First-principles data

When the neutral Zn vacancy in ZnPdYGe2 (I-4m2) (supercell size: 25 atoms) is calculated with r²SCAN, the mean outward NN displacement Δr around the defect is -0.249 angstrom and the max. displacement of host atoms is 0.253 angstrom.
We ran r²SCAN on the neutral Pb vacancy in SnPb2Se2Te (P-3m1) (supercell size: 24 atoms) and found that its mean outward NN displacement Δr around the defect is 0.127 angstrom and its max. displacement of host atoms is 0.323 angstrom.
We ran r²SCAN on a neutral As-on-S antisite (site 2 of 2) in Sc4SiAsS2 (P2/m) (supercell size: 32 atoms) and found that its mean outward NN displacement Δr around the defect is 0.001 angstrom and its max. displacement of host atoms is 0.017 angstrom.
We ran r²SCAN on a neutral Al-on-Ni antisite in Al2Cu2NiPtTi2 (P-4m2) (supercell size: 32 atoms) and found that its mean outward NN displacement Δr around the defect is 0.109 angstrom and its max. displacement of host atoms is 0.127 angstrom.
We ran r²SCAN on the neutral Pt vacancy (site 1 of 4) in Cu2Pt9Mo (P4/mmm) (supercell size: 48 atoms) and found that its mean outward NN displacement Δr around the defect is -0.074 angstrom and its max. displacement of host atoms is 0.099 angstrom.
When a neutral Ru-on-As antisite in RuAsP (P2/m) (24-atom cell) is calculated with r²SCAN, the mean outward NN displacement Δr around the defect is 0.003 angstrom and the max. displacement of host atoms is 0.126 angstrom.
When the neutral Pt vacancy (site 3 of 3) in Sn3AuPt4La2 (P-4m2) (supercell size: 30 atoms) is calculated with GGA-PBEsol, the mean outward NN displacement Δr around the defect is -0.069 angstrom and the max. displacement of host atoms is 0.211 angstrom.
We ran r²SCAN on a neutral Al-on-Cu antisite (next to 6 Al and 8 Cu) in Al3Cu4 (R-3) (supercell size: 28 atoms) and found that its mean outward NN displacement Δr around the defect is 0.003 angstrom and its max. displacement of host atoms is 0.059 angstrom.
We ran r²SCAN on the neutral Hf vacancy in Ni4HfMg (F-43m) (supercell size: 24 atoms) and found that its mean outward NN displacement Δr around the defect is -0.034 angstrom and its max. displacement of host atoms is 0.414 angstrom.
We ran r²SCAN on a neutral Zr-on-Ag antisite in AgAuZr2 (P4mm) (supercell size: 32 atoms) (remark: doubtful: the result may have an error that comes from the set-up or the analysis) and found that its mean outward NN displacement Δr around the defect is 0.035 angstrom.
When a neutral Rh-on-Al antisite in Al3Cu2RhHf3 (P31m) (supercell size: 54 atoms) is calculated with r²SCAN, the mean outward NN displacement Δr around the defect is -0.011 angstrom and the max. displacement of host atoms is 0.179 angstrom.
When the neutral Se vacancy (next to 2 Cu and 2 Rh) in RhCu2Se4 (P2/m) (supercell size: 28 atoms) is calculated with r²SCAN, the mean outward NN displacement Δr around the defect is 0.209 angstrom and the max. displacement of host atoms is 0.404 angstrom.
We ran r2SCAN+D3(BJ) on a neutral Sn-on-Ge antisite (next to 6 Se) in Sn2Ge2S3Se5 (P3m1) (supercell size: 36 atoms) and found that its mean outward NN displacement Δr around the defect is 0.108 angstrom and its max. displacement of host atoms is 0.115 angstrom.
When the neutral Ta vacancy in Ir6TaZr (P4/mmm) (supercell size: 32 atoms) is calculated with r²SCAN, the mean outward NN displacement Δr around the defect is -0.038 angstrom and the max. displacement of host atoms is 0.039 angstrom.
When a neutral Ba vacancy (13-fold site) in Ba5Bi2O2 (P4/mmm) (36-atom cell) is calculated with r²SCAN, the mean outward NN displacement Δr around the defect is 0.217 angstrom and the max. displacement of host atoms is 0.312 angstrom.
We ran r²SCAN on a neutral Si-on-Ba antisite in trigonal barium disilicide (supercell size: 27 atoms) and found that its mean outward NN displacement Δr around the defect is 0.069 angstrom and its max. displacement of host atoms is 0.194 angstrom.
When the neutral Se vacancy in InNaSeTe (Cc) (supercell size: 32 atoms) is calculated with r²SCAN, the mean outward NN displacement Δr around the defect is -0.312 angstrom and the max. displacement of host atoms is 1.029 angstrom.
We ran r²SCAN on a neutral Se-on-S antisite in HgCd2S2Se (I-4m2) (supercell size: 30 atoms) and found that its mean outward NN displacement Δr around the defect is 0.087 angstrom and its max. displacement of host atoms is 0.100 angstrom.
When a neutral Zn-on-Si antisite in Y3PdZn3Si2 (P31m) (27-atom cell) is calculated with r²SCAN, the mean outward NN displacement Δr around the defect is 0.008 angstrom and the max. displacement of host atoms is 0.022 angstrom.
We ran r²SCAN on a neutral Ta vacancy (site 1 of 3) in Ta5Mo4Fe (P4/mmm) (40-atom cell) and found that its mean outward NN displacement Δr around the defect is -0.040 angstrom and its max. displacement of host atoms is 0.043 angstrom.
We ran r²SCAN on a neutral Sb-on-As antisite in Y8SbAs3Te4 (R-3m) (supercell size: 32 atoms) and found that its mean outward NN displacement Δr around the defect is 0.120 angstrom and its max. displacement of host atoms is 0.124 angstrom.
We ran r²SCAN on the neutral Te vacancy (site 1 of 6) in Hg5CdTe6 (P1) (supercell size: 24 atoms) and found that its mean outward NN displacement Δr around the defect is -0.444 angstrom and its max. displacement of host atoms is 3.476 angstrom.
When the neutral N vacancy in Z-phase CrNbN (supercell size: 24 atoms) is calculated with r²SCAN, the mean outward NN displacement Δr around the defect is -0.014 angstrom and the max. displacement of host atoms is 0.068 angstrom.
We ran r²SCAN on the neutral S vacancy (next to 1 Ca and 5 Pb) in Pb4CaS5 (I4/m) (supercell size: 30 atoms) and found that its mean outward NN displacement Δr around the defect is -0.064 angstrom and its max. displacement of host atoms is 0.275 angstrom.